DFT results

Si2GeN4 [P1], +1% uniaxial strain along [010], other dimensions held | PET-OMat-S (machine-learned potential) | energy relative to the unstrained cell: 1.171 meV/atom | uniaxial stress, positive in tension: 3.365 GPa
NbBi [I41md], +0.8% biaxial strain in the (001) plane | PET-MAD-S 1.6 (machine-learned potential) | volume: 23.2 Å³/atom